- CuAu-ordered GaAlAs2, gold-for-gallium substitution, atomically ordered alloy: DD-RSH-CAM r_min(Au–As), charge state q = -2 2.51 Å, displacement of Au from the lattice site in charge state -2 0.05 Å